DFT results

formula & system & method & remark & Fermi level penetration into the valence band (rigid bands of the pure host, same hole density) [eV] & rigid-band density of states at the Fermi level of the undoped host at the same hole concentration [per eV per cm³] \\
\hline
bulk AlAs (F-43m) in which Mg substitutes for 6.25% of the Al (N_Mg = 1.4×10²¹ cm⁻³) & periodic array of neutral dopants, at the undoped r2SCAN lattice, no spin-orbit coupling & LAK on r2SCAN geometries & not checked against measurements & 0.231 & 8.9e+21 \\
Hg-doped InP (F-43m, 6.1×10²⁰ cm⁻³, 3.12% of In sites substituted) & periodic array of neutral dopants, at the undoped r2SCAN+rVV10 lattice, no spin-orbit coupling & LAK on r2SCAN geometries & not checked against measurements & 0.166 & 5.7e+21 \\